r2SCAN with HSE06 band edges run on tetragonal ZnSrAsF (space group P4/nmm), V_F finished: unpaired-spin count for q = +1 = 0.00, unpaired-spin count for q = 0 = 1